Computed values

Crystal  Space group  System  Method  Result
RuCo2Ni2Si10  R3m  +2.4% uniaxial strain along [0001]  r2SCAN  density of states within about 0.4 eV of the Fermi energy 0.245 states/eV per atom; total energy per atom referenced to zero strain 5.735 meV per atom; σ (uniaxial, tension positive) 6.094 GPa
LuPt₂Ge₂  I4/mmm  -  PBEsol+SOC  density of states within about 0.4 eV of the Fermi energy 0.520 states/eV per atom
ordered Hf₀.₅Ti₀.₅Pd₂  Cmmm  -  PBEsol  density of states within about 0.4 eV of the Fermi energy 0.614 states/eV per atom
NaAgBaCrV₂O₈  P3m1  -  PBEsol  density of states within about 0.4 eV of the Fermi energy 0.257 states/eV per atom; spin polarization P close to the Fermi level -64.91 %; maximum local spin moment 2.182 μB